First-principles data

HSE gives barium hexafluorotitanate in Fm-3m a lowest zone-center optical phonon frequency (negative if imaginary) of 14.66 1/cm.
HSE gives Cd2Ni3Si in R-3m a lowest zone-center optical phonon frequency (negative if imaginary) of 110.9 1/cm.
PET-MAD-S 1.6 (machine-learned potential) predicts that LiBeAs in P-6m2 has a lowest zone-center optical phonon frequency (negative if imaginary) of -301.6 1/cm.
r²SCAN predicts that Sr2CuO4 in I4/mmm (at 4 GPa) has a lowest zone-center optical phonon frequency (negative if imaginary) of 132.9 1/cm.
HSE gives MoSi2C3 in P3m1 a lowest zone-center optical phonon frequency (negative if imaginary) of 136.8 1/cm.
HSE gives yttrium disilicide in P6/mmm (+3.6% uniaxial strain along [1-100]) a lowest zone-center optical phonon frequency (negative if imaginary) of 112.5 1/cm.
GGA-PBEsol predicts that BaMgZnGa2 in I-4m2 (+1% uniaxial strain along [110]) has a lowest zone-center optical phonon frequency (negative if imaginary) of 81.96 1/cm.
r²SCAN gives MnMoAl in P4/nmm a lowest zone-center optical phonon frequency (negative if imaginary) of 131.5 1/cm.
GGA-PBEsol predicts that ordered Si0.5Ge0.5 in Amm2 (+4.5% shear strain between [100] and [001]) has a lowest zone-center optical phonon frequency (negative if imaginary) of 64.66 1/cm.
GGA-PBEsol predicts that Mg2Si in Fm-3m (+1.5% biaxial strain in the (110) plane) has a lowest zone-center optical phonon frequency (negative if imaginary) of 246.2 1/cm.
SevenNet-0 (machine-learned potential) gives B4N2AsP in Pm (at 4.5 GPa) (remark: doubtful: it relaxed to a cell whose proportions differ from the given one's by over 8%) a lowest zone-center optical phonon frequency (negative if imaginary) of 195.7 1/cm.
PBEsol+SOC gives MgPtCuTl in F-43m a lowest zone-center optical phonon frequency (negative if imaginary) of 76.37 1/cm.
HSE predicts that Ti3Ru in Cmcm has a lowest zone-center optical phonon frequency (negative if imaginary) of 139.3 1/cm.
MACE-MPA-0 (machine-learned potential) predicts that MgGa2SnO6 in R3 has a lowest zone-center optical phonon frequency (negative if imaginary) of 146.3 1/cm.
r²SCAN predicts that ordered Mg0.125Cd0.875S in P3m1 has a lowest zone-center optical phonon frequency (negative if imaginary) of 40.71 1/cm, a mean κ_lat (T = 300 K) of 8.283 W/(m·K), a phonon thermal conductivity κ_ph in the plane normal to c at 300 K of 8.104 W/(m·K), a κ_L along the c axis at 300 K of 8.641 W/(m·K) and a directionally averaged lattice thermal conductivity at 300 K without isotope scattering of 8.512 W/(m·K).
SevenNet-l3i5 (machine-learned potential) gives Zr4FePd in P4/mmm a lowest zone-center optical phonon frequency (negative if imaginary) of 52.46 1/cm.